When the reaction Ru(acac)2(CO)2* + O* → Ru(acac)2(CO)* + CO2* on Ru(0001) (acac: acetylacetonate) is calculated with optB88-vdW//rev-vdW-DF2 (remark: this method puts whole depositions too far uphill), the reaction energy at infinite separation of the adsorbed species is 0.13 eV.

When the reaction CH3CHCHC* → CH2CHCHC* + H* on Mo(110) is calculated with optB88-vdW//rev-vdW-DF2 (remark: not checked against measurements), the reaction energy at infinite separation of the adsorbed species is -0.52 eV.